Simulation summary

Crystal, Case, Method, Remark, Infrared intensity per cell for polarization perpendicular to the surface [km/mol]
α-cristobalite SiO2(101) with 4.9 single silanols per nm², "band of the scissor of CH2 bonded to two C (one mode per cell) at the reacting site before the step O-Ru(EtCp)* + N2H4 → O-Ru(NHNH2)* + EtCpH (earlier: Ru(EtCp)(dmpd) binds at O-H and loses dmpd as Hdmpd; dmpd = 2,4-dimethylpentadienyl), 1.6 nm² cell", r2SCAN+rVV10, not checked against measurements, 2.0